a single Al adatom on Al(111) under 1.5% of biaxial compression by r2SCAN+rVV10 (remark: not checked against measurements) => lowest hopping diffusion barrier 0.036 eV